| Compound | Symmetry | Case | Method | Remark | Result |
|---|---|---|---|---|---|
| RuIr2MnV2 | I4mm, no. 107 | - | vdW-DF | - | density of states within about 0.4 eV of the Fermi level 1.185 states/eV per atom; spin polarisation near the Fermi level -21.68 %; largest spin moment on one atom 3.567 μB |
| CuLa2Mg3 | Pmm2, no. 25 | - | HSE03 | - | density of states within about 0.4 eV of the Fermi level 0.740 states/eV per atom |
| Co2AgAl2 | C2/m | - | DFT-r2SCAN | - | density of states within about 0.4 eV of the Fermi level 0.440 states/eV per atom; spin polarisation near the Fermi level -31.18 %; largest spin moment on one atom 1.849 μB |
| TiZr2N | Immm | - | DFT (LDA) | - | density of states within about 0.4 eV of the Fermi level 0.786 states/eV per atom |
| ordered Ir2NiAl0.5In2.5 | I4/mmm, no. 139 | - | DFT-HSE06 | - | density of states within about 0.4 eV of the Fermi level 0.205 states/eV per atom |
| PdSrGe3 | Fmm2, no. 42 | - | DFT-PBEsol | - | density of states within about 0.4 eV of the Fermi level 0.331 states/eV per atom |
| BiNi4Mn4Sb3 | P-43m, no. 215 | - | AM05 | - | density of states within about 0.4 eV of the Fermi level 0.289 states/eV per atom; largest spin moment on one atom 3.638 μB |
| SnNi5 | Cmmm, no. 65 | - | r2SCAN-L | doubtful: the cells may be in different spin or electronic states, so their differences needn't come from the stated change | density of states within about 0.4 eV of the Fermi level 1.432 states/eV per atom |
| ordered Ta0.5Nb0.5Co2Al3 | I4/mmm, no. 139 | - | DFT-HSE06 | - | density of states within about 0.4 eV of the Fermi level 0.313 states/eV per atom; highest zone-centre vibration of the computed cell 423.5 cm⁻¹; energy of mixing from NbCo2Al3 and TaCo2Al3 in the P4/mmm structure 1.564 meV/atom |
| VMoPt4 | Pmmm | - | GAM | - | density of states within about 0.4 eV of the Fermi level 0.728 states/eV per atom |
| InAl2Ti6N3 | C2/m, no. 12 | - | DFT (LDA) | - | density of states within about 0.4 eV of the Fermi level 0.517 states/eV per atom |
| Al2Ti | P63/mmc, no. 194 | constrained to the ScAl2 lattice | DFT-PBEsol | doubtful: the average over energy may be far from the value at the Fermi level itself, and can even change the other way | density of states within about 0.4 eV of the Fermi level 0.594 states/eV per atom |
| LaPt2ZnAg | F222 | - | AM05 | - | density of states within about 0.4 eV of the Fermi level 0.439 states/eV per atom |
| Zn2GaFe3 | P6/mmm, no. 191 | constrained to the Fe3GaSn2 lattice | DFT-PBEsol | - | density of states within about 0.4 eV of the Fermi level 1.050 states/eV per atom; highest zone-centre vibration of the computed cell 256.3 cm⁻¹; largest spin moment on one atom 2.356 μB |
| Zn4YLa3Ca4 | Cm, no. 8 | - | DFT (LDA) | - | density of states within about 0.4 eV of the Fermi level 1.027 states/eV per atom |
| Ti2ZrHf3N6 | P4/mmm, no. 123 | - | v2-sregTM | - | density of states within about 0.4 eV of the Fermi level 0.382 states/eV per atom |
| PtPdBa8P2 | C2/m, no. 12 | - | DFT-HSE06 | - | density of states within about 0.4 eV of the Fermi level 0.567 states/eV per atom; shear modulus (Hill average) 5.07 GPa; Young's modulus (Hill average) 13.54 GPa; highest zone-centre vibration of the computed cell 209.9 cm⁻¹; Poisson's ratio (Hill average) 0.335; longitudinal speed of sound in a polycrystal 2.228 km/s |
| PdIrSc2 | Cmmm, no. 65 | - | TM | - | density of states within about 0.4 eV of the Fermi level 0.550 states/eV per atom |
| Cu2GeSeTe2 | Cmc21, no. 36 | - | DFT-PBEsol | - | density of states within about 0.4 eV of the Fermi level 0.310 states/eV per atom; shear modulus (Hill average) 22.61 GPa; Young's modulus (Hill average) 60.36 GPa; highest zone-centre vibration of the computed cell 225.2 cm⁻¹; Poisson's ratio (Hill average) 0.335; longitudinal speed of sound in a polycrystal 3.885 km/s |
| Al3WTi2 | P2/m, no. 10 | - | DFT-r2SCAN | - | density of states within about 0.4 eV of the Fermi level 0.578 states/eV per atom; highest zone-centre vibration of the computed cell 364.1 cm⁻¹ |
| Cu2Ag2In | Cm | - | DFT-r2SCAN | - | density of states within about 0.4 eV of the Fermi level 0.268 states/eV per atom; highest zone-centre vibration of the computed cell 180.7 cm⁻¹; energy of mixing from Ag4In and Cu4In in the I4/m structure 65.92 meV/atom |
| BaSrMg2SiGe | Imm2 | - | DFT-r2SCAN | - | density of states within about 0.4 eV of the Fermi level 0.094 states/eV per atom; highest zone-centre vibration of the computed cell 288.1 cm⁻¹; energy of mixing from BaSrMg2Si2 and BaSrMg2Ge2 in the P4mm structure -0.026 meV/atom |
| Ni4CaO8 | R-3m, no. 166 | -1.5% uniaxial strain parallel to [0001] | PBEsol+SOC | - | density of states within about 0.4 eV of the Fermi level 0.575 states/eV per atom; largest spin moment on one atom 1.298 μB; largest orbital moment on one atom, in size 0.099 μB |
| Ti2Ba3S6 | I4/mmm, no. 139 | -1% isotropic strain within the (001) plane | DFT-PBEsol | - | density of states within about 0.4 eV of the Fermi level 0.614 states/eV per atom; largest spin moment on one atom 0.000 μB; energy relative to the unstrained cell 2.354 meV/atom; mean in-plane stress, positive in tension -1.560 GPa |